At the DFT (PBEsol) level, hexagonal HfCu2 (No. 191) ((0001) in-plane biaxial strain of +2.25%) shows a D(E) averaged from about 0.2 eV below to about 0.2 eV above EF of 0.552 states/eV per atom, an average Fermi velocity of 4.525 10⁵ m/s and an average in-plane stress (tensile positive) of 5.212 GPa. At the SevenNet-l3i5 (machine-learned potential) level, Ni5AlAs (P4/mmm) shows a bulk modulus B0 of 181 GPa. According to DFT (PBEsol), MnSc2O (R3m) has an isotropic aggregate VP of 6.294 km/s, a polycrystalline transverse sound velocity of 3.644 km/s and a Debye temperature ΘD from the average sound velocity of 497.5 K. At the HSEsol level, tetragonal In2GaP2Sb (No. 119) (P = 2 GPa) shows a theoretical direct band gap of 0.848 eV. At the PET-MAD-S 1.6 (machine-learned potential) level, tetragonal LaZr2Ir2 (No. 139) (P = 2 GPa) shows a lowest zone-center optical phonon frequency (negative if imaginary) of 62.39 cm^-1. According to HSE06 hybrid DFT, orthorhombic zirconium fluoride (ZrF4) (No. 70) (in the unit cell of PtF4) has a theoretical band gap of 7.78 eV. According to HSE06 hybrid DFT, orthorhombic WTa2Ru5 (No. 42) has a V/N of 14.7 Å³ per atom. At the DFT (PBEsol) level, NaLa2TaO6 (P21/c) (+2% uniaxial strain along [100]) (remark: without LO-TO splitting) shows a top zone-centre optical mode of 722 cm^-1.